Calculated properties

Ra4BaS5 (P63/mmc) was studied in r2SCAN+rVV10, where its theoretical density equals 5.70 g/cc, its ΔE vs. competing phases equals 21 meV/atom and its cohesive energy per atom equals 4.73 eV/atom. NaNiMn2O6 (C2/m) was studied in r2SCAN+U, where its theoretical density equals 4.00 g/cc.